a CuInP2S6-type monolayer of CuInP2Se6 at the transition state of uniform reversal with its dipole like the polar form's, the polar form is taken with its dipole pointing up, in an applied vertical field D/ε0, positive upward, atoms held fixed
functional: LDA
remark: not checked against measurements
energy relative to its polar form at -2 V/nm: 46.15 meV per 10-atom cell
energy relative to its polar form at -1 V/nm: 50.54 meV per 10-atom cell
energy relative to its polar form at -0.4 V/nm: 53.23 meV per 10-atom cell
energy relative to its polar form at 0 V/nm: 55.05 meV per 10-atom cell
energy relative to its polar form at 0.4 V/nm: 56.89 meV per 10-atom cell
energy relative to its polar form at 1 V/nm: 59.68 meV per 10-atom cell